Calculated properties

clean Cu(111) surface, surface Cu atom (bonded to 9 Cu, and to Ge of the adsorbate; level with the adsorbate-free surface's top heavy atom) beside reacted Ge(OMe)4 (split into C3H9GeO3 (on Cu) and CH3O (on Cu)), adsorption density 1.14 nm⁻² by PBEsol ΔSCF on r²SCAN+rVV10 geometries (remark: its lab check passed, but had no case like this; other products may be lower) => Cu 2p3/2 XPS peak position on a Fermi-referenced binding-energy scale calibrated with one measured line 933.10 eV, ΔBE(Cu 2p3/2) vs. the substrate peak 0.28 eV